DFT results

Cu$_{\mathrm{Ru}}$ in RhRu$_3$ [P6$_3$/mmc, hexagonal] (1 in every 18 substituted) was studied in vdW-DF2 (remark: doubtful: it includes the strain energy of another functional's geometry), where its substitution energy E$_{sub}$ equals 0.44 eV.

Within r2SCAN, Va$_{\mathrm{Au}}^{0}$ (next to 4 Ag and 8 Au) in Ag$_2$Au$_3$ [I4/mmm, tetragonal] (25-atom cell, Ag-rich growth conditions) is found to have an E$_f$ of 0.58 eV.

Within optB88-vdW, Pb$_{\mathrm{Fe}}^{0}$ (site 2 of 2) in Fe$_2$O$_{14}$P$_4$Pb [P$\bar{1}$, triclinic] (42-atom supercell) (remark: not the ground state) is found to have a total spin magnetic moment of the cell of 14 μ_B and a highest spin moment of any atom of 4.043 μ_B.

Within PBEsol, the (100) surface of Mn4GaAl [Cmmm] (3.9 Å film) (remark: doubtful) is found to have a magnetic moment per atom of 0.01 μ_B/atom.

Within PET-OMat-S (machine-learned potential), C$_{\mathrm{i}}^{0}$ in Pb$_2$Pu [I4$_1$/amd, tetragonal] (24-atom cell, Pb-rich growth conditions) is found to have an E$_f$ of 1.11 eV.

Within HSE06, In$_{\mathrm{Sc}}^{0}$ (site 1 of 2) in In$_2$N$_7$Sc$_2$Y$_3$ [R3m, rhombohedral] (42-atom supercell) is found to have a calculated largest energy gap near the Fermi level of 2.280 eV and a calculated energy separation between the highest filled and lowest empty states of 2.280 eV.

Va$_{\mathrm{Ag}}^{0}$ in Ag$_2$O$_2$Pd [C2/m, monoclinic] (35-atom supercell) was studied in HSE06 (remark: doubtful: the run may have ended in a false, metastable or unconverged electronic or spin state), where its calculated energy separation between the highest filled and lowest empty states equals 0.000 eV.

The (110) facet of Pb$_4$SSe$_2$Te [P4/mmm, tetragonal] (slab thickness = 6.2 Å) was studied in r2SCAN, where its surface energy σ equals 0.11 J m⁻².

Within r2SCAN, Hf substituting for Y in Mg4LaY [F-43m] (1 in 8) is found to have a N(E) within ~0.4 eV of E$_F$ of 0.939 states/eV per atom.

Within MS-B86bl, Hf$_{\mathrm{Sc}}$ (site 2 of 3) in Ir$_3$Sc$_5$ [P$\bar{1}$, triclinic] (1 in every 20 substituted) (remark: doubtful: it includes the strain energy of another functional's geometry) is found to have a substitution energy E$_{sub}$ of 0.05 eV.

Ge$_{\mathrm{Si}}$ in Co$_3$Si [I4/mcm, tetragonal] (1 in every 8 substituted) was studied in PET-OMat-S (machine-learned potential), where its substitution energy E$_{sub}$ equals 0.98 eV.

Within r2SCAN, NbO$_6$Ta$_2$ [P4$_2$/mnm, tetragonal] is found to have a N(E) within ~0.4 eV of E$_F$ of 0.286 states/eV per atom.

Within PBEsol, Va$_{\mathrm{N}}^{0}$ (site 1 of 3) in Hf$_5$N$_5$Ti [C2/m, monoclinic] (pure-element reservoirs, 33-atom supercell) is found to have an E$_f$ of 3.36 eV.

Pt$_{\mathrm{Pd}}$ in antiperovskite Cu$_3$NPd (1 in every 8 substituted) was studied in PET-MAD-S 1.6 (machine-learned potential), where its substitution energy E$_{sub}$ equals 0.29 eV.

Within PET-OMat-S (machine-learned potential), the (100) facet of beta-NaFeO2-type MgN$_2$Sn (slab thickness = 11.8 Å) is found to have a surface energy σ of 1.51 J m⁻².

Within PBEsol, Va$_{\mathrm{Mo}}^{0}$ (next to 2 Mo and 6 Nb) in Mo$_5$Nb$_5$W$_2$ [C2/m, monoclinic] (36-atom supercell) is found to have a N(E) within ~0.4 eV of E$_F$ of 0.689 states/eV per atom.